Mo(N(CH3)2)4* → Mo(CH3NCH2)(N(CH3)2)3* + H* on C-precovered Mo(110) (9.1 C/nm²), surface cell area 1.75 nm² by r2SCAN+rVV10//rev-vdW-DF2 (remark: the same calculation in rev-vdW-DF2 missed its lab check on clean surfaces' barriers; the layer has a lower arrangement that the search missed; the surface itself rearranges; counts from the reactant's rearranged layer; may include a further rebuilding of the surface; the clean surface's value is doubtful; the clean surface's cell may differ in width) → ΔETS relative to the clean surface (gas-phase reference for both) -0.22 eV